Simulation summary

[rev-vdW-DF2] cyclo[C(CCH2)CHCH(O)CHCHCH]* → cyclo[C(CCH)CHCH(O)CHCHCH]* + H* on Mo(111) (remark: not checked against measurements): reaction energy (each species adsorbed separately) = -0.32 eV
[RPBE//r²SCAN+rVV10] HfF4(100) with an extra HfF4 formula unit, ligand transfer F* + Hhfac → hfac* + HF, which hands hfac to the added Hf atom (originally bonded to 6 F), 1.52 nm² surface cell (remark: not checked against measurements; the product has a lower form): reaction energy (from the separated reactants to the separated products) = 1.04 eV, desorption energy of the gaseous product = -0.16 eV
[rev-vdW-DF2//r²SCAN+rVV10] dried a-SiO2 with strained, exposed Si sites and 1.4 free OH/nm², reaction HfCl4 → HfCl3* + Cl*, 1.45 nm² supercell (remark: not checked against measurements; one patch of a glass that a learned potential made; other bonds change too; the slab has a lower form): reaction energy (from the separated reactants to the adsorbed products) = -1.95 eV
[rev-vdW-DF2] the reaction CHICO* + O* → CICO* + OH* on Ru(0001) (remark: not checked against measurements): reaction energy (each species adsorbed separately) = 4.20 eV